DFT results

SrRh2GaSi (space group P4/nmm) was studied in DFT (r2SCAN), where its zz component of the Sr electric-field-gradient tensor in its principal axis system equals 2.45 ×10²¹ V/m², its EFG asymmetry (Sr) equals 0.00, its modulus of the strontium nuclear quadrupole coupling e²Qq/h equals 18.1 MHz, its highest Sr NQR frequency equals 3.01 MHz, its zz component of the Ga electric-field-gradient tensor in its principal axis system equals -1.66 ×10²¹ V/m² and its EFG asymmetry (Ga) equals 0.00.